half-Heusler SnNiHf, at 8 GPa
functional: GW (G0W0 from PBE)
theoretical Eg (direct): 1.833 eV

gamma-MoC in P-6m2
functional: DFT (r2SCAN)
atomic volume: 10.3 Å³/atom

NiAs-type CoAs
functional: DFT (r2SCAN)
ab-plane ρ × λ: 7.563 10⁻¹⁶ Ω m²
bulk resistivity × MFP, c direction: 9.809 10⁻¹⁶ Ω m²

Al3AgPtCo in P4mm
functional: PET-OMat-S (machine-learned potential)
arithmetic mean of the Voigt and Reuss shear moduli: 34.76 GPa
Young's modulus (Voigt–Reuss–Hill average): 95.91 GPa
elastic stiffness constant C11: 152.0 GPa
elastic stiffness constant C12: 134.8 GPa
elastic stiffness constant C13: 116.0 GPa
elastic stiffness constant C33: 158.3 GPa